HSE gives Ta3W2Zr (P4/mmm) (uniaxial strain ∥ [001]: +3%, transverse dimensions constant) an electronic density of states near the Fermi level (within about 0.2 eV) of 0.788 states/eV per atom, an E(ε) − E(0) of 13.33 meV/atom and a uniaxial stress (tension positive) of 7.546 GPa. SCAN predicts that BaRhSi2 (R-3m) has an electronic density of states near the Fermi level (within about 0.2 eV) of 0.652 states/eV per atom and a ⟨vF⟩ of 4.107 10⁵ m/s.